Calculated properties

When zinc-blende CdS (No. 216) (ε$_{biax}$ = +1% in the (110) plane) is calculated with DFT-PBEsol, the lowest optical phonon at the zone centre (negative if imaginary) is 229.3 cm⁻¹.

When Zn2TiSnO6 (R3) is calculated with DFT-HSE06, the energy of formation is -2.0 eV per atom.

When CuAgBi (No. 186) is calculated with DFT-HSE06, the energy of formation is 0.2 eV per atom.

When Au$_{4}$O$_{3}$ (No. 141) is calculated with DFT-r2SCAN, the lowest optical phonon at the zone centre (negative if imaginary) is -249.8 cm⁻¹.